* Ra$_2$Pd$_2$PtTl (Cm, No. 8): r2SCAN crystallographic density D$_x$ 10.20 g/cm³, cohesive energy E$_c$ 3.65 eV per atom, D(E$_F$) 0.371 per eV per atom
* WOS$_2$ (P42$_1$2, No. 90): r²SCAN+D4 crystallographic density D$_x$ 6.28 g/cm³, E$_{hull}$ (compound itself excluded from the hull) 175 meV/atom
* La$_2$ThN$_3$ (P$\bar{3}$m1, No. 164): PBE crystallographic density D$_x$ 8.38 g/cm³, E$_{hull}$ (compound itself excluded from the hull) -17 meV/atom, cohesive energy E$_c$ 6.53 eV per atom, D(E$_F$) 0.21 per eV per atom
* BaPS$_4$ (P$\bar{1}$, No. 2): r²SCAN+rVV10 crystallographic density D$_x$ 2.79 g/cm³, E$_{hull}$ (compound itself excluded from the hull) 105 meV/atom, cohesive energy E$_c$ 4.08 eV per atom
* BaIr$_2$P$_2$ (I4/mmm, No. 139): PBE crystallographic density D$_x$ 9.60 g/cm³, E$_{hull}$ (compound itself excluded from the hull) -65 meV/atom, cohesive energy E$_c$ 5.57 eV per atom, D(E$_F$) 0.53 per eV per atom
* HoNiCuSi$_2$ (P4/nmm, No. 129): r2SCAN crystallographic density D$_x$ 7.62 g/cm³, E$_{hull}$ (compound itself excluded from the hull) -3 meV/atom, D(E$_F$) 0.37 per eV per atom
* HfPtPb (Cmcm): r²SCAN+rVV10 crystallographic density D$_x$ 14.41 g/cm³, cohesive energy E$_c$ 5.84 eV per atom, D(E$_F$) 0.489 per eV per atom
* CuTaRe$_2$S$_4$ (P$\bar{1}$, No. 2): r2SCAN crystallographic density D$_x$ 9.00 g/cm³, E$_{hull}$ (compound itself excluded from the hull) 65 meV/atom, cohesive energy E$_c$ 5.51 eV per atom
* RbLiSc$_2$O$_4$ (R3m, No. 160): r2SCAN crystallographic density D$_x$ 3.99 g/cm³, E$_{hull}$ (compound itself excluded from the hull) 49 meV/atom, cohesive energy E$_c$ 5.76 eV per atom
* ThPt$_2$Si$_2$ (P4/nmm, No. 129): r2SCAN crystallographic density D$_x$ 12.56 g/cm³, E$_{hull}$ (compound itself excluded from the hull) -110 meV/atom, cohesive energy E$_c$ 6.52 eV per atom, D(E$_F$) 0.29 per eV per atom
* Li$_5$TiN$_3$ (C2/m, No. 12): r2SCAN crystallographic density D$_x$ 2.41 g/cm³, cohesive energy E$_c$ 3.95 eV per atom; vs experiment: Li5TiN3 (cubic, Ia-3): density = 2.42 g/cm³ (X-ray)
* Cs2PdF6 (Fm-3m): r2SCAN crystallographic density D$_x$ 4.41 g/cm³, E$_{hull}$ (compound itself excluded from the hull) -70 meV/atom, cohesive energy E$_c$ 3.53 eV per atom
* TaNiAs (Pnma, No. 62): r2SCAN crystallographic density D$_x$ 12.41 g/cm³, E$_{hull}$ (compound itself excluded from the hull) 30 meV/atom, cohesive energy E$_c$ 5.61 eV per atom, D(E$_F$) 0.12 per eV per atom
* LaAg2Si2 (I4/mmm): PBE crystallographic density D$_x$ 6.84 g/cm³, E$_{hull}$ (compound itself excluded from the hull) -32 meV/atom, cohesive energy E$_c$ 4.16 eV per atom, D(E$_F$) 0.27 per eV per atom
* U$_2$RuC$_2$ (I4/mmm, No. 139): r2SCAN crystallographic density D$_x$ 13.41 g/cm³, cohesive energy E$_c$ 6.82 eV per atom, D(E$_F$) 0.52 per eV per atom
* ThHCl (R$\bar{3}$m, No. 166): r²SCAN+rVV10 crystallographic density D$_x$ 7.54 g/cm³, cohesive energy E$_c$ 4.69 eV per atom, D(E$_F$) 0.34 per eV per atom
* CuTe2Cl (P21/c): r²SCAN+rVV10 crystallographic density D$_x$ 5.40 g/cm³, E$_{hull}$ (compound itself excluded from the hull) -46 meV/atom, cohesive energy E$_c$ 2.98 eV per atom
* alpha-alumina: r²SCAN+rVV10 crystallographic density D$_x$ 4.00 g/cm³, E$_{hull}$ (compound itself excluded from the hull) -321 meV/atom, cohesive energy E$_c$ 6.58 eV per atom; vs experiment: density = 3.99 g/cm³ (hexagonal, 298 K), cohesive energy = 3052 kJ/mol, or 6.326 eV per atom (α, 0 K, from formation enthalpies)
* CsAlS2 (C2/c): r2SCAN crystallographic density D$_x$ 2.97 g/cm³, E$_{hull}$ (compound itself excluded from the hull) -80 meV/atom, cohesive energy E$_c$ 4.10 eV per atom
* magnesium peroxide (Pa$\bar{3}$, No. 205): r2SCAN crystallographic density D$_x$ 3.31 g/cm³, E$_{hull}$ (compound itself excluded from the hull) 121 meV/atom, cohesive energy E$_c$ 4.33 eV per atom; vs experiment: density = 3.3 g/cm³, cohesive energy = 303.6 kcal/mol (single crystal, atomization enthalpy at 298.15 K)
* garnet-type Sr$_3$Sc$_2$Ge$_3$O$_{12}$: r2SCAN crystallographic density D$_x$ 4.82 g/cm³, E$_{hull}$ (compound itself excluded from the hull) -44 meV/atom, cohesive energy E$_c$ 5.86 eV per atom
* AuOF (C2/c, No. 15): r²SCAN+D4 crystallographic density D$_x$ 8.87 g/cm³, E$_{hull}$ (compound itself excluded from the hull) 19 meV/atom
* BaPbTi2O6 (P4mm): r2SCAN crystallographic density D$_x$ 6.84 g/cm³, E$_{hull}$ (compound itself excluded from the hull) 6 meV/atom, cohesive energy E$_c$ 6.08 eV per atom
* CaThSi2 (Pmmn): r²SCAN+rVV10 crystallographic density D$_x$ 5.75 g/cm³, E$_{hull}$ (compound itself excluded from the hull) 39 meV/atom, cohesive energy E$_c$ 5.19 eV per atom, D(E$_F$) 0.60 per eV per atom
* matlockite-type SrBrF (P4/nmm): r2SCAN crystallographic density D$_x$ 4.71 g/cm³, E$_{hull}$ (compound itself excluded from the hull) -60 meV/atom
* CaCu$_2$ (Imma, No. 74): r2SCAN crystallographic density D$_x$ 5.09 g/cm³, E$_{hull}$ (compound itself excluded from the hull) 21 meV/atom, cohesive energy E$_c$ 3.38 eV per atom, D(E$_F$) 0.36 per eV per atom
* GaHf11N12 (R3m): PBEsol crystallographic density D$_x$ 13.26 g/cm³, D(E$_F$) 0.26 per eV per atom
* Pd2Pt2In (C2/m): r2SCAN crystallographic density D$_x$ 15.00 g/cm³, E$_{hull}$ (compound itself excluded from the hull) 31 meV/atom, cohesive energy E$_c$ 4.76 eV per atom, D(E$_F$) 0.72 per eV per atom
* ZrCu$_4$Al$_8$ (I4/mmm, No. 139): r2SCAN crystallographic density D$_x$ 4.96 g/cm³, cohesive energy E$_c$ 4.14 eV per atom, D(E$_F$) 0.27 per eV per atom
* PtAl$_3$ (P6$_3$/mmc, No. 194): r2SCAN crystallographic density D$_x$ 7.27 g/cm³, E$_{hull}$ (compound itself excluded from the hull) 215 meV/atom, cohesive energy E$_c$ 4.63 eV per atom, D(E$_F$) 0.42 per eV per atom
* BeAl$_2$S$_4$ (Fd$\bar{3}$m, No. 227): r2SCAN crystallographic density D$_x$ 2.76 g/cm³, E$_{hull}$ (compound itself excluded from the hull) 22 meV/atom, cohesive energy E$_c$ 4.48 eV per atom
* Ti$_4$N$_5$ (C2/m, No. 12): r2SCAN crystallographic density D$_x$ 4.67 g/cm³, cohesive energy E$_c$ 6.48 eV per atom, D(E$_F$) 0.215 per eV per atom